First-principles data

| Formula | Space group | Case | Functional | Remark | Result |
|---|---|---|---|---|---|
| 3R-CuRhO₂ | - | - | PBE | - | lowest optical phonon frequency at Γ (imaginary shown as negative) 129.8 1/cm |
| MgLaLuO₄ | I4mm | - | SevenNet-0 (machine-learned potential) | without LO-TO splitting | ω_max(Γ) 758 1/cm |
| YVO3 | P63/mmc | - | r²SCAN | doubtful: it includes the strain energy of another functional's geometry | total energy with respect to the Pnma structure 124.3 meV atom⁻¹ |
| Hf₄W₂BN | P-3m1 | - | PBE | - | density of states within about 0.2 eV of the Fermi energy 1.024 states/eV per atom |
| Ti₅C₂N₃ | C2/m | ε_biax = +1% in the (001) plane | PBE | - | mean atomic volume 9.9 Å³/atom |
| Hg₃SSe₂ | I-4m2 | - | PBE0 | doubtful: the run may have ended in a false, metastable or unconverged electronic or spin state | theoretical direct band gap 0.329 eV |
| WAs | I4₁md | - | PBEsol | - | mean atomic volume 16.0 Å³/atom |
| L10 NiCu | - | +0.5% [110] uniaxial strain | PBEsol | doubtful | density of states within about 0.2 eV of the Fermi energy 1.147 states/eV per atom |
| HfZrO₄ | I4₁/a | sheared by +1.5% between the [110] and [001] axes | PBE | - | E_strain 0.106 meV atom⁻¹; shear stress component 0.211 GPa |
| CoPtPdMn | Pmmm | -1.6% [010] uniaxial strain | MACE-MPA-0 (machine-learned potential) | - | mean atomic volume 14.1 Å³/atom |
| PdPtSi | P-62m | - | r²SCAN | - | theoretical electronic band gap 0.00 eV |
| SrAl₂TiO₆ | P4/mmm | - | r²SCAN | - | conduction-band effective mass 0.99 m_0 |
| BiSbSeTe₂ | C2/m | - | r²SCAN+D3(BJ) | - | formation energy per atom -0.27 eV/atom |
| LaAg₂AlO₄ | C2/m | at 10 GPa | revPBE+D3(BJ) | - | mean atomic volume 13.6 Å³/atom |
| AlBNP | R3m | - | SevenNet-l3i5+D3(BJ) (machine-learned potential) | - | mean atomic volume 11.1 Å³/atom |
| YScIn₂N₄ | Fmmm | +1.5% [010] uniaxial strain | PET-OMat-S (machine-learned potential) | - | E_strain 1.615 meV atom⁻¹; stress along the uniaxial loading direction (positive for tension) 2.599 GPa |